{"compound": "thermal atomic layer deposition of MoSi₂ from Mo(C₆H₆)₂ followed by Si₂Cl₆ and then H₂ on the Mo/Si-terminated (110) surface of tetragonal MoSi₂", "system": "doses: 10 Pa for 2 s then 100 Pa for 10 s then 100 Pa for 10 s, with 5 s purges", "method": "a mean-field microkinetic model on optB88-vdW//rev-vdW-DF2 (worse than guessing on published processes)", "remark": "this model missed its lab check; the model has no sink for the precursor's carbon, so any that stays limits growth; some by-products' volatility is assumed; no growth of MoSi2; that may be false, as this functional puts deposition too far uphill; the lack of growth may be false, as a ligand can't leave in the model", "net number of Mo atoms deposited per unit area per cycle at 100 °C [atoms/nm²]": 0.00, "net number of Si atoms deposited per unit area per cycle at 100 °C [atoms/nm²]": 0.00}